At the r2SCAN+rVV10 level, CsTiBr3 (cesium titanium bromide) (P63/mmc, No. 194) shows a ρ_calc of 4.47 g cm⁻³ and a crystal binding energy relative to isolated atoms of 3.74 eV atom⁻¹.

According to PBE, Tl2SrO2F4 (Ccce, No. 68) has a ρ_calc of 7.22 g cm⁻³, an E_compound − E_competing phases of 14 meV atom⁻¹ and a crystal binding energy relative to isolated atoms of 3.92 eV atom⁻¹.

According to r2SCAN, the Fe-Pt-Al compound Fe2Pt2Al (I4/mmm, No. 139) has a ρ_calc of 12.85 g cm⁻³, an E_compound − E_competing phases of 56 meV atom⁻¹, a crystal binding energy relative to isolated atoms of 5.40 eV atom⁻¹ and a DOS at EF of 0.51 per eV per atom.

According to PBE, W9Ir9B2 (Imm2) has a ρ_calc of 19.73 g cm⁻³, a crystal binding energy relative to isolated atoms of 7.97 eV atom⁻¹ and a DOS at EF of 0.49 per eV per atom.

According to r2SCAN+rVV10, Li2SiSe3 (Cmc21) has a ρ_calc of 3.41 g cm⁻³, an E_compound − E_competing phases of 5 meV atom⁻¹ and a crystal binding energy relative to isolated atoms of 3.69 eV atom⁻¹.

According to r2SCAN, CsLiPb2 (Fd-3m) has a ρ_calc of 5.80 g cm⁻³, an E_compound − E_competing phases of 27 meV atom⁻¹ and a crystal binding energy relative to isolated atoms of 2.33 eV atom⁻¹.

According to r2SCAN, Li5CuO4 (lithium copper oxide) (P-1, No. 2) (without spin polarization) has a ρ_calc of 3.11 g cm⁻³ and a crystal binding energy relative to isolated atoms of 4.02 eV atom⁻¹.

In experiments on RbMnCl3 (hexagonal, hexagonal BaTiO3 type, P63/mmc), the density is 3.1 g/cm³ (immersion). According to r2SCAN+U, RbMnCl3 (rubidium manganese trichloride) (P63/mmc, No. 194) has a ρ_calc of 3.01 g cm⁻³ and an E_compound − E_competing phases of 5 meV atom⁻¹.

Experimentally, NaNbO3 (natroniobite) has a density of 4.4 g/cm³ (natural mineral). At the r2SCAN level, ilmenite-type sodium niobium oxide shows a ρ_calc of 4.25 g cm⁻³, an E_compound − E_competing phases of -49 meV atom⁻¹ and a crystal binding energy relative to isolated atoms of 5.95 eV atom⁻¹.

At the r2SCAN level, the K-Pt-Cd compound KPt2Cd4 (P4/mmm, No. 123) shows a ρ_calc of 8.34 g cm⁻³, an E_compound − E_competing phases of 122 meV atom⁻¹, a crystal binding energy relative to isolated atoms of 2.55 eV atom⁻¹ and a DOS at EF of 0.29 per eV per atom.

According to r2SCAN, Tl2Si2S5 (I-4) has a ρ_calc of 3.78 g cm⁻³ and a crystal binding energy relative to isolated atoms of 3.84 eV atom⁻¹.

At the r2SCAN level, the Ho-Mg-Pt-In compound Ho3Mg3PtIn2 (P-62m, No. 189) shows a ρ_calc of 7.75 g cm⁻³, an E_compound − E_competing phases of 19 meV atom⁻¹ and a DOS at EF of 0.65 per eV per atom.